Calculated properties

r2SCAN with semicore states gives an O atom (bonded to 2 In, 1 Ga and 1 Zn at 2.05 to 2.23 Å) in amorphous In-Ga-Zn-O (In:Ga:Zn = 4:1:1) (quenched structure 4, no defects) (remark: such values missed their lab check; a learned potential made the glass) a quadrupole coupling C_Q of ¹⁷O of 1.66 MHz.
LAK on r2SCAN geometries gives an O atom (bonded to 2 Ga and 1 Zn; 2.96 Å from the defect) at an O vacancy holding one H (charge -1; as H on metal; the missing O was bonded to 1 In, 1 Ga and 1 Zn; nearest metals Zn at 1.6 Å, Ga at 2.1 Å, In at 2.7 Å, In at 3.6 Å and In at 3.7 Å) in a-InGaZnO₄ (low density, 5.24 g/cc) (remark: such values missed their lab check; a learned potential made the glass; metals trap two of the electrons, and in HSE06 such forms are almost never as stable as charge +1; includes a lasting rearrangement of the glass) a quadrupole coupling C_Q of ¹⁷O of 5.33 MHz.
LAK on r2SCAN geometries gives an O atom (bonded to 3 Ga; 2.24 Å from the defect) at an O vacancy (charge +2; the missing O was bonded to 4 Ga; nearest metals Ga at 2.1 Å, Ga at 2.2 Å, Ga at 2.3 Å, Ga at 2.4 Å and Ga at 3.3 Å) in amorphous Ga₂O₃ (remark: such values missed their lab check; a learned potential made the glass; the sign means little, as η is near 1) a quadrupole coupling C_Q of ¹⁷O of 4.95 MHz.
DFT-r2SCAN gives an O atom (bonded to 1 In, 1 Ga and 1 Zn; 3.46 Å from the defect) at interstitial H (charge -1; as H on metal; nearest metals In at 1.8 Å, In at 2.0 Å, Zn at 3.0 Å, Zn at 3.0 Å and Zn at 3.2 Å) in amorphous In-Ga-Zn oxide (In:Ga:Zn = 1:1:4) (remark: such values missed their lab check; a learned potential made the glass; usually not the lowest form at this charge; includes a lasting rearrangement of the glass) a quadrupole coupling C_Q of ¹⁷O of 4.87 MHz and a field-gradient asymmetry η of 0.64.
LAK on r2SCAN geometries predicts that an O atom (bonded to 2 In and 1 Ga; 3.87 Å from the defect) at interstitial H (charge +1; as a hydroxyl; nearest metals Zn at 2.6 Å, In at 2.6 Å, In at 2.6 Å, Zn at 3.0 Å and Ga at 3.0 Å) in amorphous In-Ga-Zn-O (In:Ga:Zn = 2:1:1) (remark: such values missed their lab check; a learned potential made the glass) has a quadrupole coupling C_Q of ¹⁷O of 4.58 MHz.
LAK on r2SCAN geometries predicts that an O atom (neighbours Zn at 1.93 Å (which has 3 O), In at 2.07 Å (4 O), In at 2.10 Å (6 O); 2.83 Å from the defect) at an O vacancy holding one H (charge -1; as H on metal; the missing O was bonded to 3 In and 1 Zn; nearest metals In at 1.9 Å, Zn at 2.3 Å, In at 2.3 Å, In at 2.5 Å and In at 3.7 Å) in amorphous In-Ga-Zn-O (In:Ga:Zn = 5:1:3) (remark: such values missed their lab check; a learned potential made the glass; it may ionize in a larger cell; metals trap two of the electrons, and in HSE06 such forms are almost never as stable as charge +1; the sign means little, as η is near 1) has a quadrupole coupling C_Q of ¹⁷O of -3.47 MHz and a field-gradient asymmetry η of 0.91.
LAK on r2SCAN geometries gives an O atom (bonded to 2 Ga and 1 Zn at 1.82 to 1.97 Å) in amorphous In-Ga-Zn-O (In:Ga:Zn = 2:2:1) (quenched structure 6, no defects) (remark: such values missed their lab check; a learned potential made the glass) a quadrupole coupling C_Q of ¹⁷O of 4.58 MHz.
DFT-r2SCAN predicts that an O atom (bonded to 2 In and 2 Zn; 3.70 Å from the defect) at an O vacancy holding one H (charge +1; as H on metal; the missing O was bonded to 3 In and 1 Zn; nearest metals In at 1.9 Å, Zn at 2.0 Å, In at 2.5 Å, In at 3.1 Å and Zn at 3.5 Å) in amorphous In-Ga-Zn-O (In:Ga:Zn = 4:2:3) (remark: such values missed their lab check; a learned potential made the glass; the sign means little, as η is near 1) has a quadrupole coupling C_Q of ¹⁷O of -2.69 MHz and a field-gradient asymmetry η of 0.99.
DFT-r2SCAN predicts that an O atom (bonded to 3 In and 1 Ga; 2.56 Å from the defect) at an O vacancy (charge 0; the missing O was bonded to 4 In; nearest metals In at 1.9 Å, In at 2.1 Å, In at 2.2 Å, In at 2.6 Å and In at 3.6 Å) in a-InGaO (In:Ga = 2:1) (remark: such values missed their lab check; a learned potential made the glass; it may ionize in a larger cell) has a quadrupole coupling C_Q of ¹⁷O of 2.28 MHz and a field-gradient asymmetry η of 0.17.
HSE06 on r2SCAN geometries gives an O atom (bonded to 1 In and 3 Zn; 3.15 Å from the defect) at an O vacancy holding two H (charge 0; as two H on metals; the missing O was bonded to 1 In and 3 Zn; nearest metals Zn at 2.1 Å, Zn at 2.1 Å, Zn at 2.3 Å, In at 2.3 Å and Zn at 3.2 Å) in a-InZnO (In:Zn = 1:3) (remark: such values missed their lab check; a learned potential made the glass) a quadrupole coupling C_Q of ¹⁷O of 2.24 MHz.
r2SCAN with semicore states predicts that an O atom (bonded to 4 In at 2.13 to 2.29 Å) in amorphous In2O3 (defect-free, quenched sample 3) (remark: such values missed their lab check; a learned potential made the glass) has a quadrupole coupling C_Q of ¹⁷O of -2.08 MHz.
DFT-r2SCAN predicts that an O atom (bonded to 3 Zn; to 4 Zn without the defect; 1.63 Å from the defect) at interstitial H (charge -1; as a hydroxyl; nearest metals Zn at 2.5 Å, Zn at 2.5 Å, Zn at 2.6 Å, Ga at 2.7 Å and In at 2.8 Å) in amorphous In-Ga-Zn-O (In:Ga:Zn = 1:1:2) (remark: such values missed their lab check; a learned potential made the glass; metals trap two of the electrons, and in HSE06 such forms are almost never as stable as charge +1; includes a lasting rearrangement of the glass) has a quadrupole coupling C_Q of ¹⁷O of -2.82 MHz and a field-gradient asymmetry η of 0.81.
HSE06 on r2SCAN geometries predicts that an O atom (bonded to 1 In, 1 Ga and 2 Zn; 3.54 Å from the defect) at an O vacancy holding one H (charge -1; as H on metal; the missing O was bonded to 2 In and 2 Zn; nearest metals Zn at 1.9 Å, In at 2.1 Å, In at 2.1 Å, Zn at 2.5 Å and In at 3.2 Å) in amorphous In-Ga-Zn-O (In:Ga:Zn = 5:1:6) (remark: such values missed their lab check; a learned potential made the glass; it may ionize in a larger cell; metals trap two of the electrons, and in HSE06 such forms are almost never as stable as charge +1) has a quadrupole coupling C_Q of ¹⁷O of 2.53 MHz.
LAK on r2SCAN geometries gives an O atom (bonded to 2 Ga and 1 Zn at 1.83 to 1.93 Å) in amorphous Ga-Zn oxide (Ga:Zn = 1:1) (defect-free, quenched sample 1) (remark: such values missed their lab check; a learned potential made the glass) a quadrupole coupling C_Q of ¹⁷O of 4.87 MHz.
DFT-r2SCAN gives an O atom (bonded to 4 In; 3.49 Å from the defect) at interstitial H (charge -1; as a hydroxyl; nearest metals In at 2.6 Å, In at 2.6 Å, In at 3.2 Å, Ga at 3.2 Å and In at 3.3 Å) in a-InGaO (In:Ga = 3:1) (remark: such values missed their lab check; a learned potential made the glass; it may ionize in a larger cell; metals trap two of the electrons, and in HSE06 such forms are almost never as stable as charge +1) a quadrupole coupling C_Q of ¹⁷O of -1.65 MHz and a field-gradient asymmetry η of 0.88.
HSE06 on r2SCAN geometries gives an O atom (bonded to 2 In, 1 Ga and 1 Zn at 1.89 to 2.26 Å) in amorphous In-Ga-Zn-O (In:Ga:Zn = 10:1:1) (quenched structure 2, no defects) (remark: such values missed their lab check; a learned potential made the glass) a quadrupole coupling C_Q of ¹⁷O of 2.34 MHz.